Calculated properties

BaPd5Ga2 (space group Immm) by r²SCAN => Ba 5d projected DOS at the Fermi level (states/eV per Ba atom) 0.32, Pd 4d projected DOS at the Fermi level (states/eV per Pd atom) 0.14, Ga 4s projected DOS at the Fermi level (states/eV per Ga atom) 0.062, Ga 4p projected DOS at the Fermi level (states/eV per Ga atom) 0.34
Ba2Sr(BO3)2 (space group R-3m, #166) by r²SCAN => shear modulus μ 31.5 GPa, Young's modulus 83.9 GPa, ν 0.33, crystal density 4.83 g/cm^3, K 75.0 GPa, universal elastic anisotropy (AU) 0.62